The reaction SiCl2(g) + H* → SiHCl2* (insertion in a surface bond) at a surface Si atom on H-covered Si0.75Ge0.25(001)-2×1, strained to the lattice of Si (−1.0%) (2.36 nm² cell) was studied in r2SCAN+rVV10 (remark: one random arrangement of the alloy), where its ZPE correction to the activation barrier, relative to the adsorbed state equals -0.02 eV, its zero-point vibrational energy (ZPVE) correction to the TS energy, relative to the separated reactants equals 0.00 eV, its zero-point energy correction to the adsorption energy before reaction equals 0.01 eV and its zero-point correction to ΔE_rxn, from the separated reactants to the product equals 0.07 eV.
Within ωB97X-D3(BJ), the gas-phase silylation TiCpCl3 + SiH4 → Ti(SiH3)Cl3 + CpH is found to have an entropy change from separated reactants to the transition state on the singlet potential energy surface at 298 K and 1 bar of -149.3 J/(mol K) and a zero-point energy correction to the activation enthalpy from separated reactants (singlet pathway) of -2.1 kJ mol⁻¹.